WC predicts that RhPt3Zn4 (space group No. 123) has a DOS near E_F (about ±0.2 eV) of 0.221 states/eV per atom.
GGA-PBEsol predicts that Rb2CdF2Cl2 (space group No. 139) has a m_h* (harmonic average over directions) of 3.567 m₀, a G_VRH of 12.38 GPa, an E_Hill of 32.21 GPa, an elastic stiffness coefficient c11 of 58.20 GPa and an elastic stiffness coefficient c12 of 25.56 GPa.
PET-MAD-S 1.6 (machine-learned potential) predicts that Sn5GeSi3C (space group No. 8) has an atomic volume of 24.9 A^3/atom.
vdW-DF-cx predicts that Ni4BC (space group No. 123) has a formation enthalpy of -0.02 eV atom⁻¹.
GGA-PBEsol gives Mg3Y3AuSi2 (space group No. 189) (remark: doubtful) an intrinsic resistivity at 300 K of 48.8 μΩ cm.
r2SCAN+SOC predicts that Co2NiCu3Sn6 (space group R-3) (at 8 GPa) has a DOS near E_F (about ±0.4 eV) of 0.487 states/eV per atom.
PET-OMat-S (machine-learned potential) predicts that HgAl4Sb4S (space group No. 160) has a G_VRH of 24.74 GPa, an E_Hill of 63.23 GPa, an elastic stiffness coefficient c11 of 83.49 GPa, an elastic stiffness coefficient c12 of 29.49 GPa, an elastic stiffness coefficient c13 of 26.51 GPa and an elastic stiffness coefficient c33 of 94.86 GPa.
r2SCAN+SOC gives Mo4Ag (space group No. 87) a formation enthalpy of 0.39 eV atom⁻¹.